Calculated properties

compound	symmetry	method	result
MnNbTe5	P21/m	r2SCAN+rVV10	sizes of spin moments (with spin-orbit coupling, Mn) 3.89 μB; net spin moment (with spin-orbit coupling) 3.85 μB per formula unit
Ta2CrO5N	P21, monoclinic	r2SCAN+U	sizes of spin moments (with spin-orbit coupling, Cr) 2.43 μB
Pt2Ir2Rh4Ni	C2/m, monoclinic	DFT (r2SCAN)	sizes of spin moments (with spin-orbit coupling, Ni) 0.85 μB; sizes of spin moments (with spin-orbit coupling, Rh) 0.19 μB
SnPu2Cl8	C2/m, monoclinic	r2SCAN+rVV10	sizes of spin moments (with spin-orbit coupling, Pu) 4.54 μB
Ta4CoTe4	Pbam, orthorhombic	r2SCAN+rVV10	sizes of spin moments (with spin-orbit coupling, Co) 0.00 μB
SnFe3Ge2	P6/mmm, hexagonal	DFT (r2SCAN)	sizes of spin moments (with spin-orbit coupling, Fe) 2.42 μB
TiCs2I5	I4mm, tetragonal	r2SCAN+U+rVV10	sizes of spin moments (with spin-orbit coupling, Ti) 0.92 μB
NiTeO2	P1, triclinic	r2SCAN+U	sizes of spin moments (with spin-orbit coupling, Ni) 1.59 μB
ScCoSn	Pnma	DFT (r2SCAN)	sizes of spin moments (with spin-orbit coupling, Co) 1.37 μB
Y4SiSb2	I-42d, tetragonal	r2SCAN+rVV10	sizes of spin moments (with spin-orbit coupling, Y) 0.19 μB; net spin moment (with spin-orbit coupling) 1.86 μB per formula unit
WRbCs2F6	Fm-3m, cubic	r2SCAN+U	sizes of spin moments (with spin-orbit coupling, W) 1.48 μB; net spin moment (with spin-orbit coupling) 2.96 μB per formula unit
MnTi4Sb2	I4/mcm, tetragonal	DFT (r2SCAN)	sizes of spin moments (with spin-orbit coupling, Ti) 0.61 μB; sizes of spin moments (with spin-orbit coupling, Mn) 2.36 μB; net spin moment (with spin-orbit coupling) 0.89 μB per formula unit
PuFeCsCl6	C2, monoclinic	r2SCAN+U	sizes of spin moments (with spin-orbit coupling, Fe) 3.62 μB; sizes of spin moments (with spin-orbit coupling, Pu) 4.55 μB; net spin moment (with spin-orbit coupling) 0.86 μB per formula unit
TiFrSe2	C2/c, monoclinic	r2SCAN+rVV10	sizes of spin moments (with spin-orbit coupling, Ti) 0.79 μB
WLuCa2O6	C2/m, monoclinic	r2SCAN+U	sizes of spin moments (with spin-orbit coupling, W) 0.42 μB
AmS2Cl2	C2/m, monoclinic	r2SCAN+rVV10	sizes of spin moments (with spin-orbit coupling, Am) 5.44 μB; sizes of spin moments (with spin-orbit coupling, S) 0.18 μB
Rb3Y2PaS6	C2/m	r2SCAN+rVV10	sizes of spin moments (with spin-orbit coupling, Pa) 0.94 μB
AlAu14Cr	Amm2, orthorhombic	DFT (r2SCAN)	sizes of spin moments (with spin-orbit coupling, Cr) 3.82 μB; net spin moment (with spin-orbit coupling) 4.46 μB per formula unit
RbLi6NpO6	R-3m	r2SCAN+U	sizes of spin moments (with spin-orbit coupling, Np) 1.73 μB; net spin moment (with spin-orbit coupling) 1.88 μB per formula unit
Nb3AtBr7	P3m1, trigonal	r2SCAN+rVV10	sizes of spin moments (with spin-orbit coupling, Nb) 0.18 μB
ZnIrRhFe	F-43m, cubic	DFT (r2SCAN)	sizes of spin moments (with spin-orbit coupling, Fe) 3.36 μB; sizes of spin moments (with spin-orbit coupling, Rh) 0.57 μB; sizes of spin moments (with spin-orbit coupling, Ir) 0.49 μB; net spin moment (with spin-orbit coupling) 4.27 μB per formula unit
V2MnAg2Te6	C2/m, monoclinic	r2SCAN+rVV10	sizes of spin moments (with spin-orbit coupling, Mn) 3.87 μB; sizes of spin moments (with spin-orbit coupling, V) 2.11 μB; sizes of spin moments (with spin-orbit coupling, Te) 0.15 μB; net spin moment (with spin-orbit coupling) 7.51 μB per formula unit
CsCmO2	P63/mmc, hexagonal	DFT (r2SCAN)	sizes of spin moments (with spin-orbit coupling, Cm) 6.25 μB
OsCe6Br10	P-1, triclinic	r2SCAN+U	sizes of spin moments (with spin-orbit coupling, Ce) 1.09 μB; sizes of spin moments (with spin-orbit coupling, Os) 0.22 μB